DFT results

| Formula | Case | Method | Remark | Result |
|---|---|---|---|---|
| Sb_i in a-SiN:H ([H] = 20 at.%) | mean over cells' lowest sites | r2SCAN+rVV10 on r2SCAN geometries | not checked against measurements; the glass is a bond-switching model; the guest binds to a flaw of the glass in some cells | (3+/2+) thermodynamic transition level above the valence band edge 0.38 eV; (2+/+) thermodynamic transition level above the valence band edge 0.66 eV; (+/0) thermodynamic transition level above the valence band edge 1.45 eV; acceptor ionization energy (0/-) 2.02 eV |
| protonolysis reaction Al(CH₃)₃(g) + CH₃OH(g) → Al(CH₃O)(CH₃)₂(g) + CH₄(g) | - | PBE0-D3(BJ)//ωB97X-D3(BJ) | the same calculation in ωB97M-V missed its lab check on activation energies | Δ‡H at 298 K (singlet PES, referenced to separated reactants) -29.2 kJ/mol |